formula	symmetry	system	theory	remark	result
amorphous InGaZnO4	-	Ga atom (with a share of the trapped electrons; neighbours O at 1.87, 1.89 and 1.90 Å; nearest metal Zn at 2.63 Å; 1.89 Å from the defect) at an O vacancy holding one H (charge -1; as H on metal; the missing O was bonded to 1 Ga and 3 Zn; nearest metals Zn at 1.6 Å, Zn at 1.8 Å, Ga at 1.9 Å, Zn at 2.0 Å and In at 3.4 Å)	r²SCAN ΔSCF	not checked against measurements; a learned potential made the glass; metals trap two of the electrons, and in HSE06 such forms are almost never as stable as charge +1; without the cell's charged background, about 0.2 eV higher per unit of positive charge	ΔE_B(Ga 2p) with respect to the pristine-film Ga average -0.47 eV
wurtzite GaN	P6₃mc, hexagonal	complex of cadmium on the gallium site and fluorine on the nitrogen site, charge -1, atom: Ga with 1 F at 1.88 Å and 3 N at 1.90 to 1.92 Å, 1.9 Å from the defect	r²SCAN ΔSCF	such values missed their lab check, which had only other elements	Ga 2p binding energy shift with respect to the pristine bulk 0.22 eV; initial-state component of the gallium 2p XPS chemical shift, referenced to the defect-free host 0.16 eV; core-hole screening component of the gallium 2p XPS chemical shift vs. the defect-free crystal 0.06 eV